Computed values

Within binary-encounter-Bethe (BEB) theory on Hartree-Fock orbitals with an ωB97M-V threshold, gaseous WOBr3 (name: tribromooxotungsten) (remark: not checked against measurements; Hartree-Fock's electronic state may differ from DFT's) is found to have an electron-impact ionization rate constant (Maxwellian EEDF, T_e = 2 eV) of 3.8e-16 m³/s, an electron-impact ionization rate constant (Maxwellian EEDF, T_e = 3 eV) of 3.2e-15 m³/s, an electron-impact ionization rate constant (Maxwellian EEDF, T_e = 5 eV) of 2.2e-14 m³/s and an electron-impact ionization rate constant (Maxwellian EEDF, T_e = 10 eV) of 1.1e-13 m³/s.

Within r²SCAN+rVV10, initially bare Cu(111), after adsorbing 13.7 O per nm² (0.66 nm² cell) (remark: a rebuilt layer, which a real surface needn't reach; from a provisional projection) is found to have a ⟨ICOHP⟩ of intact Cu–Cu back bonds, before modification, surface Cu sites taking up 1 added O of -0.83 eV and a ⟨ICOHP⟩ of intact Cu–Cu backbonds, after modification, surface Cu with 1 added O of -0.77 eV.

Within LAK + Boltzmann transport with a constant mean free path, SrCu2Ge2 [I4/mmm] (r2SCAN structure) (remark: not checked against measurements) is found to have an orbital MR (B ⊥ I, Bλ = 100 T nm, three-axis average) of 0.67 %, an orbital MR (B ⊥ I, Bλ = 1000 T nm, three-axis average) of 21 %, an orbital Δρ_∥/ρ_0 averaged over three axes at Bℓ = 100 T·nm of 0.19 % and an orbital Δρ_∥/ρ_0 averaged over three axes at Bℓ = 1000 T·nm of 7.3 %.

the gas-phase reaction [InBr]2 → 2 InBr was studied in a collision-limit estimate on r²SCAN-D4//PBE0-D3(BJ) (remark: not checked against measurements), where its maximum possible log10 k∞ at 200 °C, k∞ in s⁻¹ equals 6.9, its maximum possible log10 k∞ at 300 °C, k∞ in s⁻¹ equals 8.6 and its maximum possible log10 k∞ at 400 °C, k∞ in s⁻¹ equals 9.8.